Calculated properties

melt-quenched amorphous (SnO₂)₀.₈₁(In₂O₃)₀.₁₂₅(Al₂O₃)₀.₀₆₅
functional: r2SCAN+rVV10
remark: a learned potential made the glass
harmonic heat capacity (500 K): 0.458 J/(g K)
harmonic heat capacity (600 K): 0.474 J/(g K)

melt-quenched amorphous (ZnO)₀.₇₈₄(In₂O₃)₀.₁₃₆(WO₃)₀.₀₈
functional: r2SCAN+rVV10
remark: a learned potential made the glass
harmonic heat capacity (500 K): 0.486 J/(g K)
harmonic heat capacity (600 K): 0.500 J/(g K)

melt-quenched amorphous Hf₀.₉₅Al₀.₀₅O₀.₇₉N₀.₇₉
functional: r2SCAN+rVV10
remark: a learned potential made the glass
harmonic heat capacity (500 K): 0.294 J/(g K)
harmonic heat capacity (600 K): 0.304 J/(g K)

melt-quenched amorphous Ga₂₃Te₇₇ (at.%)
functional: r2SCAN+rVV10
remark: a learned potential made the glass
harmonic heat capacity (500 K): 0.216 J/(g K)
harmonic heat capacity (600 K): 0.217 J/(g K)